BaMgTaN3 in Imm2 by HSE -> calculated minimum direct band gap 2.40 eV